Computed values

At the r2SCAN level, MgCo6Ga5 (Immm, #71) shows a ρλ figure of merit along the worst transport axis of 21.8 ×10⁻¹⁶ Ω m².
At the r2SCAN level, LaScB12 (P4/mmm, #123) shows an electric field gradient Vzz at La of 0.33 ×10²¹ V/m², a lanthanum electric field gradient (EFG) asymmetry parameter of 0.00, an absolute value of the nuclear quadrupole coupling constant of lanthanum of 1.63 MHz, a max. NQR freq. (La) of 0.349 MHz, an electric field gradient Vzz at Sc of -0.31 ×10²¹ V/m² and a scandium electric field gradient (EFG) asymmetry parameter of 0.00.